## interstitial N near the a-Al₂O₃/a-InGaZn₄O₇ interface, 1.7 Å into the amorphous InGaZn4O7 from interface 1, bonded to 1 Al + 2 O at charge +3, bonded to 1 O + 3 Zn at charge -1
hybrid DFT (HSE06) results
remark: one site in one model; a metastable level; the glass itself may hold the carrier; its depth differs with its charge; this method missed its lab check; includes rebonding
vertical charge transition level above the VBM of amorphous InGaZn₄O₇ (charge 0 → +1): 0.70 eV
Franck-Condon shift in the final state of the 0 → +1 charge transition: 1.57 eV
mass-weighted structural difference between the equilibrium geometries in charge states +1 and 0: 22.8 amu^½ Å